Simulation summary

transition-state theory on rev-vdW-DF2//r2SCAN+rVV10 (no better than guessing on published processes) predicts that the initial uptake of MoO2Cl2 after the inhibitor butanal (100 Pa; a full layer wherever it stays) on clean C54 TiSi2(001) versus amorphous HfO2 with 6.7 OH groups per nm² (precursor pressure at the surface 10 Pa) (remark: this method missed its lab check on sticking probabilities; first steps on ideal surfaces, not a film's selectivity; one patch of a glass that a learned potential made; the slab has a lower form; this approach missed its lab check on selectivity; uptake on HfO2 is rough) has a log₁₀ of the uptake selectivity ratio, TiSi2(001) over HfO2, at 250 °C of 0.0.